{"compound": "rhombohedral Hg2Cd3SeTe4 (11-20)", "space_group": "R3m", "system": "6.8 Å thick layer", "method": "PBEsol+D3(BJ)", "calculated band gap [eV]": 1.35}
{"compound": "PbCu2O3", "space_group": "Cmmm", "method": "r²SCAN", "volume [Å³ per atom]": 13.7}
{"compound": "tetragonal Sn6ScLa", "space_group": "P4/mmm", "method": "r2SCAN+D3(BJ)+SOC", "density of states within about 0.4 eV of the Fermi level [states/eV per atom]": 0.516}
{"compound": "monoclinic SnGeS2Se2", "space_group": "Cm", "system": "ultrathin sheet, N = 4 layers", "method": "PBEsol+D3(BJ)", "remark": "doubtful: the gap is so narrow that the bands may be crossed or inverted", "calculated smallest direct gap [eV]": 0.121}
{"compound": "ZrTi3V2Si6", "space_group": "Pm", "system": "neutral Si vacancy (next to 4 Si and 8 Ti), 24-atom cell", "method": "r²SCAN", "mean outward shift of the defect site's first shell of neighbours [Å]": -0.010, "largest shift of a host atom [Å]": 0.293}
{"compound": "In3Ga2AlGeSb5", "space_group": "Fmm2", "system": "middle pair", "method": "SCAN+rVV10", "remark": "doubtful: it includes the strain energy of another functional's geometry", "interaction energy of the pair (negative for attraction) [eV]": -0.004}
{"compound": "monoclinic BiPdMg4", "space_group": "C2/c", "system": "neutral Bi vacancy, supercell of 24 atoms", "method": "HSE06", "density of states within about 0.4 eV of the Fermi level [states/eV per atom]": 0.308}
{"compound": "tetragonal Nb2ZrCaO8", "space_group": "I-4m2", "method": "G0W0+BSE", "binding energy of the lowest direct exciton [eV]": 0.574, "refractive index at 589 nm with excitons": 2.042}
{"compound": "PdNi", "system": "(11-20) film, about 8 Å thick", "method": "HSE06", "density of states within about 0.2 eV of the Fermi level [states/eV per atom]": 0.288, "spin polarisation near the Fermi level [%]": -0.58, "largest spin moment on one atom [μB]": 1.290}
{"compound": "CaMoO4", "space_group": "C2/c", "system": "Sc substituting for Mo, 1 in 4", "method": "r2SCAN-L", "remark": "doubtful: it includes the strain energy of another functional's geometry", "substitution energy [eV]": 3.88}
{"compound": "monoclinic Zn5MgO6", "space_group": "C2/m", "system": "neutral Mg-on-Zn antisite (site 3 of 3), supercell of 36 atoms", "method": "HSE06", "mean outward shift of the defect site's first shell of neighbours [Å]": -0.022, "largest shift of a host atom [Å]": 0.027}
{"compound": "ScRuIn", "space_group": "I4mm", "method": "r²SCAN", "remark": "doubtful: the gap is so narrow that the bands may be inverted", "electron effective mass [electron masses]": 2.96}
{"compound": "tetragonal GaNb (001)", "space_group": "I4_1/amd", "system": "14.8 Å thick layer", "method": "PBEsol", "surface energy [J/m²]": 2.43}
{"compound": "cubic Mn2NbHf (110)", "space_group": "Fm-3m", "system": "4.3 Å thick layer", "method": "SevenNet-0 (machine-learned potential)", "surface energy [J/m²]": 2.40}
{"compound": "monoclinic Cu4AgF8", "space_group": "C2/m", "system": "neutral F vacancy (site 1 of 3), supercell of 26 atoms", "method": "HSE06", "remark": "doubtful: the average over energy may be far from the value at the Fermi level itself, and can even change the other way", "density of states within about 0.4 eV of the Fermi level [states/eV per atom]": 0.207, "spin polarisation near the Fermi level [%]": -98.51}
{"compound": "Hf4PtPd", "space_group": "P4/mmm", "method": "r²SCAN", "density of states within about 0.4 eV of the Fermi level [states/eV per atom]": 0.574}